DFT results

orthorhombic YSe2 (Immm) by DFT (LDA) → real refractive index (193 nm) 1.684, k (193 nm) 2.196